Relaxed structures from a DFT study of Ru on Al's site in GaAl3P4 (P-43m)

They can include metastable forms and reference structures, such as a clean host or a free molecule. Learned potentials proposed many of the starting structures, and made any amorphous part.

A periodic cell (Al17Ga6P24Ru, charge -1), relaxed in DD-RSH-CAM:
48
Lattice="-5.4726 -5.4726 5.4726 -5.4726 5.4726 5.4726 -5.4726 0 -10.9453" pbc="T T T"
P -6.851 -1.317 -9.551
Al -8.232 0.05 -8.168
P -6.964 1.494 -6.793
Al -8.122 -2.718 -5.54
Ga -5.504 0.081 -5.519
Ga -10.918 -5.392 -5.428
Ga -10.973 -0.087 -5.384
Al -8.297 2.753 -5.403
P -9.452 -3.985 -4.152
P -6.814 -1.346 -4.127
P -9.613 1.354 -4.055
P -12.241 -1.508 -3.944
Ru -10.949 -2.971 -2.743
Al -8.238 -0.051 -2.739
Al -13.656 -0.048 -2.731
Al -2.736 0.011 -2.737
Al -10.948 2.758 -2.736
P -9.658 -1.516 -1.533
P -4.1 -1.373 -1.372
P -12.278 1.355 -1.413
P -6.871 1.373 -1.398
P -9.571 4.154 -1.392
Al -8.234 -2.721 -0.062
Ga -10.917 -0.09 -0.091
Ga -5.497 0.008 -0.011
Al -8.228 2.754 -0.02
P -9.582 1.345 1.329
P -9.557 -4.085 1.359
P -12.312 -1.372 1.368
P -6.868 -1.377 1.357
P -4.135 1.375 1.377
P -6.846 4.099 1.372
Al -10.938 -2.735 2.731
Al -5.48 -2.735 2.74
Al -13.66 0.046 2.698
Al -8.212 0.013 2.735
Al -10.933 2.735 2.706
Al -5.49 2.735 2.77
P -6.863 -4.082 4.114
P -9.552 -1.378 4.117
P -4.107 -1.371 4.106
P -6.841 1.341 4.143
P -12.29 1.376 4.098
P -4.136 4.126 4.129
Al -8.19 -2.723 5.536
Ga -10.924 0.009 5.481
Al -8.193 2.754 5.493
P -9.549 1.372 6.868

A periodic cell (Al17Ga6P24Ru, charge -2, net moment 1 μB), relaxed in DD-RSH-CAM with forces of up to 0.12 eV/Å left:
48
Lattice="-5.4726 -5.4726 5.4726 -5.4726 5.4726 5.4726 -5.4726 0 -10.9453" pbc="T T T"
Al -8.203 0.021 -8.178
P -6.866 1.419 -6.868
Al -8.213 -2.784 -5.48
Ga -5.539 0.026 -5.509
Al -8.227 2.692 -5.487
P -9.568 -4.082 -4.125
P -12.306 -1.451 -4.066
P -6.864 -1.385 -4.104
P -9.597 1.347 -4.095
P -4.112 1.361 -4.113
Al -5.49 2.732 -2.763
Ru -10.933 -2.794 -2.748
Al -5.493 -2.738 -2.743
Al -8.26 -0.049 -2.713
Al -2.748 0.003 -2.745
Al -10.955 2.721 -2.747
P -6.869 -4.1 -1.381
P -9.61 -1.429 -1.399
P -4.113 -1.376 -1.376
P -12.311 1.35 -1.397
P -6.863 1.371 -1.392
P -9.591 4.112 -1.388
Al -8.244 -2.708 -0.022
Ga -16.375 0.014 0.002
Ga -10.922 -0.047 -0.04
Ga -5.494 0.004 -0.002
Al -8.232 2.743 -0.021
P -12.335 -1.389 1.355
P -6.855 -1.382 1.38
P -1.378 -1.361 1.37
P -9.589 1.38 1.367
P -4.106 1.365 1.357
P -6.855 4.095 1.362
Al -5.475 -2.738 2.745
Al -13.71 0.018 2.68
Al -8.222 0.011 2.729
Al -5.476 2.721 2.725
P -6.855 -4.109 4.094
P -9.586 -1.382 4.08
P -4.102 -1.387 4.102
P -6.852 1.368 4.099
P -4.108 4.077 4.077
Al -8.196 -2.712 5.48
Ga -5.516 -0.063 5.51
Ga -10.953 0.007 5.453
Al -8.21 2.74 5.479
P -9.579 1.368 6.846
Al -8.182 -0.05 8.17

A periodic cell (Al17Ga6P24Ru, charge -2, net moment 3 μB), relaxed in DD-RSH-CAM:
48
Lattice="-5.4726 -5.4726 5.4726 -5.4726 5.4726 5.4726 -5.4726 0 -10.9453" pbc="T T T"
Al -8.198 -0.01 -8.173
P -6.853 1.358 -6.855
Al -8.236 -2.787 -5.458
Ga -5.54 -0.015 -5.497
Al -8.204 2.685 -5.504
P -9.59 -4.112 -4.104
P -6.872 -1.397 -4.083
P -9.587 1.362 -4.105
P -4.117 1.35 -4.119
Ru -10.962 -2.748 -2.745
Al -5.504 -2.745 -2.727
Al -8.248 -0.022 -2.713
Al -2.748 0.002 -2.744
Al -10.956 2.719 -2.747
P -6.881 -4.115 -1.379
P -9.591 -1.383 -1.384
P -4.119 -1.374 -1.376
P -12.323 1.365 -1.386
P -6.841 1.377 -1.391
P -9.582 4.087 -1.379
Al -8.253 -2.712 -0.025
Ga -16.37 -0.015 0.003
Ga -10.924 -0.024 -0.03
Ga -5.486 0.006 0.007
Al -8.219 2.731 -0.014
P -12.325 -1.393 1.349
P -6.862 -1.383 1.377
P -9.59 1.389 1.379
P -4.086 1.362 1.364
P -6.851 4.101 1.359
Al -10.95 -2.736 2.705
Al -5.49 -2.737 2.75
Al -13.715 -0.009 2.682
Al -8.22 0.013 2.727
Al -5.468 2.729 2.71
P -6.85 -4.123 4.1
P -9.578 -1.383 4.078
P -4.114 -1.393 4.106
P -6.851 1.389 4.076
P -4.092 4.075 4.061
Ga -10.954 0.003 5.448
Al -8.186 -2.712 5.478
Ga -5.514 -0.023 5.482
Al -8.22 2.732 5.469
P -6.848 -1.38 6.835
P -9.599 1.377 6.844
P -6.857 4.089 6.834
Al -8.188 -0.019 8.165

A periodic cell (Al17Ga6P24Ru, net moment 1 μB), relaxed in HSE06:
48
Lattice="-5.4726 -5.4726 5.4726 -5.4726 5.4726 5.4726 -5.4726 0 -10.9453" pbc="T T T"
P -6.909 1.4 -6.879
P -9.585 -1.392 -6.83
Al -8.188 -2.727 -5.471
Ga -5.469 0.035 -5.522
Al -8.242 2.756 -5.465
Ga -10.963 -5.422 -5.423
Ga -10.942 -0.045 -5.429
P -6.811 -1.356 -4.131
P -9.581 1.366 -4.097
P -9.589 -4.006 -4.042
P -12.277 -1.455 -4.014
Al -8.171 0.015 -2.769
Ru -10.955 -2.763 -2.676
Al -13.681 -0.019 -2.705
Al -2.747 0.007 -2.745
Al -10.947 2.743 -2.737
P -9.547 -1.405 -1.466
P -4.099 -1.381 -1.379
P -12.308 1.369 -1.37
P -6.83 1.386 -1.386
P -9.563 4.113 -1.383
Al -8.19 -2.748 -0.034
Ga -10.928 -0.031 -0.049
Ga -5.478 -0.002 -0.012
Al -8.202 2.74 -0.01
P -9.571 -4.086 1.344
P -9.56 1.342 1.339
P -12.309 -1.359 1.354
P -6.844 -1.383 1.357
P -1.381 -1.364 1.378
P -4.127 1.371 1.381
P -6.846 4.106 1.375
Al -5.476 -2.755 2.736
Al -10.929 -2.721 2.73
Al -13.672 0.017 2.726
Al -8.189 -0.002 2.733
Al -2.774 -0.014 2.734
Al -10.93 2.722 2.707
Al -5.487 2.742 2.763
P -6.861 -4.103 4.106
P -9.545 -1.371 4.106
P -6.835 1.348 4.133
P -12.287 1.355 4.093
P -4.138 4.132 4.139
Al -8.209 -2.752 5.5
Ga -10.929 -0.015 5.473
Al -8.207 2.729 5.479
P -9.562 1.35 6.851

A periodic cell (Al17Ga6P24Ru, net moment 1 μB), relaxed in DD-RSH-CAM:
48
Lattice="-5.4726 -5.4726 5.4726 -5.4726 5.4726 5.4726 -5.4726 0 -10.9453" pbc="T T T"
P -6.919 1.399 -6.885
Al -8.189 -2.728 -5.47
Ga -5.471 0.037 -5.525
Al -8.242 2.753 -5.466
Ga -10.963 -5.421 -5.422
Ga -10.942 -0.045 -5.428
P -6.813 -1.359 -4.129
P -9.578 1.37 -4.093
P -9.589 -4.001 -4.037
P -12.279 -1.46 -4.011
Al -8.166 0.019 -2.77
Ru -10.954 -2.761 -2.67
Al -13.68 -0.021 -2.706
Al -2.748 0.008 -2.746
Al -10.947 2.743 -2.736
P -9.536 -1.403 -1.471
P -4.095 -1.384 -1.383
P -12.311 1.372 -1.372
P -6.829 1.391 -1.389
P -9.56 4.11 -1.387
Ga -10.926 -0.032 -0.05
Al -8.189 -2.746 -0.035
Ga -5.478 -0.003 -0.012
Al -8.201 2.74 -0.011
P -9.567 -4.081 1.345
P -9.557 1.346 1.342
P -12.312 -1.363 1.356
P -6.846 -1.386 1.36
P -1.385 -1.368 1.381
P -4.125 1.373 1.385
P -6.852 4.102 1.38
Al -5.477 -2.758 2.735
Al -10.927 -2.719 2.729
Al -13.674 0.017 2.724
Al -8.189 -0.001 2.733
Al -2.779 -0.018 2.734
Al -10.93 2.722 2.707
Al -5.487 2.742 2.763
P -6.865 -4.1 4.103
P -9.54 -1.374 4.103
P -4.112 -1.398 4.113
P -12.291 1.358 4.089
P -6.838 1.351 4.131
P -4.136 4.13 4.137
Al -8.209 -2.753 5.5
Ga -10.93 -0.016 5.473
Al -8.208 2.729 5.479
P -9.559 1.351 6.855
